DFT results

Calculations on tetragonal BaFe$_2$C$_2$ in I4/mmm with DFT (r2SCAN) yield a N(E$_F$) of 0.44 per eV per atom.